DFT results

1. chalcopyrite lithium thioindate: r2SCAN0 calculated band gap Eg 4.22 eV; vs experimental value: LiInS2 (Pna21): band gap = 3.59 eV (298 K)
2. GdScO2 (R-3m): PBEsol net magnetic moment μ 1.74 Bohr magnetons per atom
3. monoclinic Ca4NiPt3Ga2 (Cm): r²SCAN E_form -0.86 eV per atom
4. MgGaAlSeS2Te (P1): PBEsol Voigt–Reuss–Hill shear modulus 19.03 GPa, E_Hill 48.74 GPa, highest Γ-point phonon frequency of the simulation cell 428.0 1/cm, formation energy referenced to the P1 phases of MgGaAlSe3Te and MgGaAlS3Te 1.532 meV per atom, Poisson's ratio (Voigt–Reuss–Hill average) 0.281, longitudinal wave velocity of the polycrystalline aggregate 4.090 km s⁻¹
5. trigonal HfSiC2 (P3m1), ε_[0001] = -1%, uniaxial: MN12-SX calculated band gap Eg 2.17 eV
6. monoclinic ZrHf2S2Se4 (C2/m): r2SCAN+rVV10 mean bond length between the Hf site and its 6 nearest neighbours 2.607 Å
7. tetragonal AgHg2AlSe4 (I-42m): HSE06 E_form -0.54 eV per atom
8. tetragonal MgTaN2 (I4_1/amd): SG4 (remark: without LO-TO splitting) highest Γ-point phonon frequency 592 1/cm
9. L12 TaRh3, +6.75% [110]/[001] shear strain: HSE06 softest optical mode frequency at q = 0 (negative if unstable) 96.51 1/cm
10. Ag3VSSe3 (R3m): r2SCAN+rVV10 orientationally averaged effective hole mass (harmonic average) 0.633 m₀
11. BeS (P42/mnm): r2SCAN+rVV10 average volume per atom 15.0 Å³ per atom
12. rhombohedral Hf2GaN (R3m): HISS+SOC D(E) averaged from about 0.2 eV below to about 0.2 eV above EF 0.277 states/eV per atom, Fermi-surface average of vF 6.287 10⁵ m/s
13. rhombohedral ordered ZnS0.2Te0.8 (R3m): HSE03+SOC calculated Eg (direct) 1.001 eV
14. ZnCdGa4O8 (F-43m): DD-RSH-CAM calculated band gap Eg 4.95 eV
15. triclinic TlHSnF6 (P1): SevenNet-0 (machine-learned potential) Voigt–Reuss–Hill shear modulus 4.49 GPa, E_Hill 11.51 GPa, Poisson's ratio (Voigt–Reuss–Hill average) 0.281, longitudinal wave velocity of the polycrystalline aggregate 1.790 km s⁻¹, polycrystalline shear wave velocity 0.988 km s⁻¹, θD from elastic constants 126.1 K
16. tetragonal HfOSe (P4/nmm), in the unit cell of HfOS: mBJ calculated band gap Eg 1.24 eV
17. Al4NP2As (Cm): TPSSh calculated Eg (direct) 1.053 eV
18. NaTaF6 (Fm-3m): r²SCAN E_form -3.47 eV per atom
19. monoclinic SbTe5 (P2/m), (001) biaxial strain, ε = +2%: PBEsol D(E) averaged from about 0.2 eV below to about 0.2 eV above EF 0.514 states/eV per atom, energy difference ΔE with respect to the unstrained lattice 2.748 meV per atom, mean biaxial stress (tension positive) 0.718 GPa
20. hexagonal lanthanum disilicide (LaSi2) (P6/mmm): LDA D(E) averaged from about 0.4 eV below to about 0.4 eV above EF 0.628 states/eV per atom
21. orthorhombic Fe2InB2 (Cmmm): LDA (remark: not the ground state) net magnetic moment μ 0.34 Bohr magnetons per atom
22. VCrIr3Mn3 (P-6m2): SevenNet-l3i5 (machine-learned potential) average volume per atom 13.0 Å³ per atom
23. NaLiSrSiO4 (I-4), -1% biaxial strain in the (001) plane: r2SCAN+D4 energy difference ΔE with respect to the unstrained lattice 1.192 meV per atom, mean biaxial stress (tension positive) -1.617 GPa
24. Mg4SnGeO8 (F-43m): r²SCAN softest optical mode frequency at q = 0 (negative if unstable) 163.5 1/cm, mean clamped-ion dielectric constant 3.321, mean long-wavelength refractive index 1.822, ne − no 0.000
25. orthorhombic VW2NbC4 (Cmmm): r²SCAN ρ_calc 11.35 g/cm^3, mean nearest-neighbour (NN) spacing 2.145 Å, cell length a 6.144 Å, unit-cell edge length b 8.674 Å, cell length c 3.072 Å, mean bond length between the W site and its 6 nearest neighbours 2.172 Å
26. trigonal Mg2Al2S3Te2 (P-3m1): DD-RSH-CAM+SOC calculated band gap Eg 3.15 eV
27. tetragonal LaOs2Al2B (P4/mmm): PET-OMat-S (machine-learned potential) E_form -0.55 eV per atom
28. Hf2N2Se (Immm): WC calculated Eg (direct) 1.811 eV
29. ZnBiTe (Pmn21), on the lattice of NiBiTe: r²SCAN softest optical mode frequency at q = 0 (negative if unstable) 29.24 1/cm
30. rhombohedral LiCa2AgF6 (R3): r2SCAN+D4 CBM effective mass 0.66 m₀
31. ZrSnPt6 (Fm-3m): TPSS (remark: doubtful: it includes the strain energy of another functional's geometry) E_form -0.71 eV per atom
32. MnCoZn4 (P4/mmm), -2% uniaxial strain along [100]: PBEsol+DMFT largest local d moment surviving at long times in the paramagnet 2.754 μB, max. d-shell μ_inst 3.076 μB